First-principles data

O8Sn3Ti in Immm, #71, T = 300 K / DFT-r2SCAN / lattice contribution to the thermal conductivity: 21 W/(m·K) / monoisotopic lattice thermal conductivity: 22 W/(m·K) / κL at 100 nm grain size: 13 W/(m·K) / lattice heat diffusivity: 8.1 mm²/s / volumetric heat capacity at constant volume: 2.64 MJ/(m³ K) / heat-capacity-weighted anharmonic linewidth-to-frequency ratio in percent: 1.4
WMoS4 in P-6m2 / r2SCAN+rVV10 / mass-specific isochoric heat capacity at 298 K: 0.307 kJ/(kg K)
CaZrSi2O7 in C2, electrons / HSE06 + SOC / 900 K Seebeck coefficient when doped to 1e+18 carriers per cubic centimeter: -802 μV/K / 900 K Seebeck coefficient when doped to 1e+19 carriers per cubic centimeter: -604 μV/K / 900 K Seebeck coefficient when doped to 1e+20 carriers per cubic centimeter: -406 μV/K / 900 K Seebeck coefficient when doped to 1e+21 carriers per cubic centimeter: -212 μV/K
Ca3P4Si2 in P21/c, #14, T = 300 K / DFT-r2SCAN / lattice contribution to the thermal conductivity: 6.2 W/(m·K) / monoisotopic lattice thermal conductivity: 6.3 W/(m·K) / κL at 100 nm grain size: 3.8 W/(m·K) / lattice heat diffusivity: 3.8 mm²/s / volumetric heat capacity at constant volume: 1.66 MJ/(m³ K) / heat-capacity-weighted anharmonic linewidth-to-frequency ratio in percent: 0.81
Br8K3Tl5 in R-3m, #166 / r2SCAN+rVV10 (remark: without LO-TO splitting) / highest phonon wavenumber at q = 0 (without LO–TO splitting): 136 1/cm
Ag2GeSeS2 in Cmc21 / DFT-r2SCAN / Ge–S nearest-neighbor distance: 2.19 Å / Ge–Se nearest-neighbor distance: 2.42 Å / Ag–S nearest-neighbor distance: 2.52 Å
Ba3O9Ru2 in R-3c, #167 / DFT-r2SCAN / Ru–O nearest-neighbor distance: 1.82 Å / Ba–O nearest-neighbor distance: 2.84 Å
Ga2P2Sr in R-3m, #166, electrons / r2SCAN + SOC (remark: The undoped crystal's own electrons and holes change the coefficient by 10 μV/K or more up to 10¹⁹ per cm³ at 600 K and up to 10¹⁹ at 900 K, and the second set's often at heavier doping and lower temperature too. Those values hang on the gap, and on giving electrons and holes the same relaxation time. r2SCAN usually makes a gap too narrow. HSE06 gives these bands a gap of 0.56 eV) / 600 K Seebeck coefficient when doped to 1e+18 carriers per cubic centimeter: -81 μV/K / 600 K Seebeck coefficient when doped to 1e+19 carriers per cubic centimeter: -378 μV/K / 600 K Seebeck coefficient when doped to 1e+20 carriers per cubic centimeter: -229 μV/K / 600 K Seebeck coefficient when doped to 1e+21 carriers per cubic centimeter: -79 μV/K